PBE0 gives a defect pair of N incorporated on the O sublattice and Al incorporated on the Si sublattice in zircon (ZrSiO$_{4}$) (remark: the host may rearrange around Al_Si–N_O(+2)) a binding energy for $\mathrm{Al_{Si}}^{-}$ + $\mathrm{N_{O}}^{3+}$ -> ($\mathrm{Al_{Si}}$–$\mathrm{N_{O}}$)$^{2+}$ (positive means attraction) of 3.18 eV.

r2SCAN with HSE06 band edges predicts that Pr incorporated on the Cd sublattice in Cu$_{2}$CdSiSeS$_{3}$ [Cm, monoclinic] (remark: 4f levels left out) has a (0/+) level relative to the valence band maximum of 2.06 eV and a (0/+) level's depth below the conduction band minimum of 0.03 eV.

r2SCAN with HSE06 band edges gives Co incorporated on the Si sublattice in 2H-SiC [P6$_{3}$mc, hexagonal] a zero-phonon line energy E$_{ZPL}$ for capture of a hole by the defect with charge -1 of 1.66 eV, a lattice reorganization energy λ (h⁺ capture, initial q = -1) of 0.29 eV, an avg. phonon energy (h⁺ capture at q = -1) of 79 meV, a lower bound to the Huang-Rhys S factor for hole capture at a centre in charge state -1 of 3.7, a ΔE$_{b}$ (classical, nonradiative hole capture, q = -1) of 1.60 eV and an emission maximum assuming radiative hole capture by a center of charge -1 of 1.36 eV.

r2SCAN with HSE06 band edges predicts that Mg incorporated on the Cu sublattice in 2H-YCuO$_{2}$ has a (0/+) level relative to the valence band maximum of 2.51 eV, a (0/+) level's depth below the conduction band minimum of 1.44 eV, a (−/0) level relative to the valence band maximum of 2.60 eV, a (−/0) level's depth below the conduction band minimum of 1.35 eV, a (3−/−) level relative to the valence band maximum of 3.43 eV and a (3−/−) level's depth below the conduction band minimum of 0.52 eV.

DFT (r2SCAN) gives S and Ta on each other's sites in Ta$_{2}$S$_{3}$ [P6$_{3}$22, hexagonal] (charge: 0) (remark: ends as another defect, in which an exchanged atom lies far from the site that it was given) an E$_{f}$ (close antisite pair) of 3.57 eV.

DFT (r2SCAN) gives Tb$_{3}$Tl$_{5}$ (110) [Cmcm, orthorhombic] (a half layer of Tl termination above Tl) a direction-averaged surface stress (tensile positive) of 0.7 N/m.

DFT (r2SCAN) gives Ni$_{3}$Sn$_{4}$ (001) [C2/m, monoclinic] (Ni termination above Sn) a specific surface energy of 0.98 J m-2.

hybrid DFT (HSE06) gives a (01$\bar{1}$2) slab of nowackiite (Cu$_{6}$Zn$_{3}$As$_{4}$S$_{12}$) (AsS termination above AsS and Cu, from the bulk band edges) an electron affinity χ of 4.11 eV.

DFT (r2SCAN) gives Cu$_{3}$AsSe$_{3}$S (001) [Cm, monoclinic] (a half layer of Cu termination above 2 Se and, on the other side, a half layer of Cu termination above SeS) an avg. surface energy γ$_{s}$ of 0.43 J m-2 and a mean direction-averaged surface stress (tensile positive) of 0.1 N/m.

DFT (r2SCAN) predicts that the (10-10) surface of La3Pd2ZnIn3 [P-62m] (ending in half a plane of LaZnIn over In) has a direction-averaged surface stress (tensile positive) of 0.9 N/m.

DFT (r2SCAN) predicts that PuIn$_{3}$ (110) [Pm$\bar{3}$m, cubic] (a half layer of PuIn termination above 2 In) has an outward relaxation of surface Pu atoms relative to the slab center of -0.02 Å and an outward relaxation of surface In atoms relative to the slab center of -0.02 Å.

hybrid DFT (HSE06) predicts that Mn incorporated on the Sr sublattice in Sr$_{2}$O(CN$_{2}$) [R$\bar{3}$m, rhombohedral] (remark: further charges may be stable) has a (+/2+) level relative to the valence band maximum of 0.27 eV, a (+/2+) level's depth below the conduction band minimum of 4.64 eV, a (0/+) level relative to the valence band maximum of 1.29 eV, a (0/+) level's depth below the conduction band minimum of 3.62 eV, a (−/0) level relative to the valence band maximum of 4.47 eV and a (−/0) level's depth below the conduction band minimum of 0.44 eV.

DFT (r2SCAN) gives NbVO$_{5}$ (100) [Pnma, orthorhombic] (O termination above V) an outward relaxation of surface O atoms relative to the slab center of -0.17 Å.

hybrid DFT (HSE06) predicts that C$_{6}$H$_{2}$Cl$_{3}$OTl (20$\bar{1}$) [C2/c, monoclinic] (Cl termination above TlHOCl, from the bulk band edges) has an IP of 5.41 eV.

r2SCAN+rVV10 with HSE06 band edges gives a Mg-on-Hg antisite defect in MgHg$_{2}$Se$_{3}$ [Imm2, orthorhombic] (in the growth that favours it most) a formation energy for E$_{F}$ in the middle of the band gap of -0.01 eV.

r2SCAN on a learned potential's paths gives B diffusing interstitially in Ho$_{3}$ReB$_{7}$ [Cmcm, orthorhombic] (path: the easiest) a migration energy barrier of 0.04 eV.